Simulation summary

Bi1 In1 Se8 Ta2 [P2], at 2 GPa | PBE+D3(BJ) | volume: 24 A^3/atom
Cr1 Mg2 O8 W1 [Amm2] | PET-OMat-S (machine-learned potential) | volume: 13 A^3/atom